First-principles data

clean Cu(111) vs. a-Si3N4 bearing 4.3 NH2/nm² and 4.3 NH/nm², initial uptake of MoF6 with no inhibitor, 10 Pa precursor partial pressure
functional: transition-state theory on optB88-vdW//r²SCAN+rVV10 (no better than guessing on published processes)
remark: r2SCAN+rVV10 missed its lab check on sticking probabilities; first steps on ideal surfaces, not a film's selectivity; one patch of a glass that a learned potential made; the limits are for a further step that takes 1 s or no time; the slab has a lower form; this approach missed its lab check on selectivity
lower limit of log10 of the uptake-rate ratio Cu(111)/Si3N4 at 250 °C: -15.9
lower limit of log10 of the uptake-rate ratio Cu(111)/Si3N4 at 400 °C: -14.3
lower limit of log10 of the uptake-rate ratio Cu(111)/Si3N4 at 550 °C: -14.5
upper bound on log10 of the uptake-rate ratio, Cu(111) to Si3N4, at 250 °C: -5.2
upper bound on log10 of the uptake-rate ratio, Cu(111) to Si3N4, at 400 °C: -3.3
upper bound on log10 of the uptake-rate ratio, Cu(111) to Si3N4, at 550 °C: -2.3